* gas-phase dissociative ionization e⁻ + BMe(OMe) → B(OMe) + CH3⁺ + 2 e⁻: PBE0-D3(BJ)//ωB97X-D3(BJ) (remark: not checked against measurements) thermochemical threshold energy at 0 K 12.61 eV
* gas-phase dissociative electron attachment e⁻ + SnCl3(OEt) → SnCl2(OEt)⁻ + Cl: PBE0-D3(BJ)//ωB97X-D3(BJ) (remark: not checked against measurements) thermochemical threshold energy at 0 K -0.17 eV
* the gas-phase ion-pair formation e⁻ + Ta(tBu)Cl4 → TaCl4⁻ + tBu⁺ + e⁻: PBE0-D3(BJ)//ωB97X-D3(BJ) (remark: not checked against measurements; a ground state's spin is unsure) thermochemical threshold energy at 0 K 6.75 eV
* dissociative ionization of gas-phase BrNO by electron impact to give NBr⁺ + O + 2e⁻: r2SCAN-D4//ωB97X-D3(BJ) (remark: not checked against measurements) thermochemical threshold energy at 0 K 16.18 eV
* the gas-phase ion-pair formation e⁻ + WOS2 → WOS⁺ + S⁻ + e⁻: r2SCAN-D4//ωB97X-D3(BJ) (remark: not checked against measurements) thermochemical threshold energy at 0 K 10.99 eV
* gas-phase dissociative electron attachment e⁻ + Ru(CO)4(PMe3) → Ru(CO)3(PMe3)⁻ + CO: r2SCAN-D4//ωB97X-D3(BJ) (remark: not checked against measurements) thermochemical threshold energy at 0 K 0.26 eV
* gas-phase ion-pair dissociation e⁻ + IrH(PF3) → Ir(PF3)⁺ + H⁻ + e⁻: B2GP-PLYP-D3(BJ)//ωB97X-D3(BJ) (remark: not checked against measurements; includes a large, rough spin-orbit shift) thermochemical threshold energy at 0 K 10.65 eV
* gas-phase EI fragmentation Bi(SH) + e⁻ → [SH]⁺ + Bi + 2e⁻: CCSD(T)//ωB97X-D3(BJ) (remark: not checked against measurements) thermochemical threshold energy at 0 K 12.47 eV